Simulation summary

Task: estimate the r²SCAN result for GaNb4S8 (gallium niobium sulfide) (R3m) (remark: the magnetic order is undecided).
Answer: net spin moment 0.1 μB per atom

Task: estimate the r²SCAN result for Mn2CoAu intermetallic (P4/nmm).
Answer: net spin moment 0.0 μB per atom

Task: estimate the r²SCAN result for Ag17Bi (C2/m).
Answer: net spin moment 0.0 μB per atom

Task: estimate the r²SCAN result for MnRh2GaAl3 intermetallic (R3m).
Answer: net spin moment 0.0 μB per atom

Q: What does r²SCAN+rVV10 give for CsBiMgTeO6 (P312)?
A: The net spin moment is 0.0 μB per atom.

Q: What does r²SCAN give for Zr5Hg2Pb2C2N2 (P-3m1)?
A: The net spin moment is 0.0 μB per atom.

Q: What does HSE06+D3 give for AgCd2InS4 (silver cadmium indium sulfide) (P2/m)?
A: The net spin moment is 0.0 μB per atom.

Task: estimate the r²SCAN result for HfTi2ZnGa6Al2 (P4/mmm).
Answer: net spin moment 0.0 μB per atom